clean Si0.25Ge0.75(001)-2×1, band of the symmetric Si-H stretch of SiH3 bonded to Si (one mode per cell) at the reacting site after the step SiH4(g) → SiH3* + H* (at the two atoms of one dimer (bare Si and bare Si)), cell area 2.5 nm²; r2SCAN+rVV10 (remark: the product may have lower forms); d$_{avg}$ of the bonds involved in the stretching mode 1.488 angstrom; longitudinal Cartesian force constant between the bonded atoms 16.4 eV/Å²
alpha-Ga$_{2}$O$_{3}$, P on the O site, charge state -1, free-carrier scattering neglected, directionally averaged; HSE06 (partly with r2SCAN force constants) + T-matrix and Boltzmann transport (remark: the same calculation in r2SCAN missed its lab check on dopants that give free carriers; the defect's scattering is probably a little low); lattice thermal conductivity at 300 K for a defect concentration of 1 × 10¹⁷ cm⁻³ 14.7 W/m·K; κ$_{lat}$(300 K) at a defect concentration of 1×10¹⁸ cm⁻³ 14.6 W/m·K; phonon thermal conductivity at 300 K and a defect density of 1 × 10¹⁹ cm⁻³ 14.2 W/m·K; phonon thermal conductivity at 300 K and a defect density of 1 × 10²⁰ cm⁻³ 11.4 W/m·K; phonon heat conductivity for 1 × 10²¹ defects per cubic centimeter at 300 K 6.24 W/m·K
dissociative electron ionisation of an isolated ScCl$_{3}$ molecule giving neutral ScCl$_{2}$, Cl⁺ and 2 outgoing electrons; ωB97M-V//ωB97X-D3(BJ) (remark: not checked against measurements); thermochemical threshold E$_{th}$(0 K) 18.08 eV
Al3Zr (I4/mmm), W on Al's site, the 4c Al site, D023 structure; RPBE + defect scattering theory (remark: not checked against measurements); Tr(Δρ$_{0}$)/(3c) (c → 0) 39.6 μΩ cm per at.%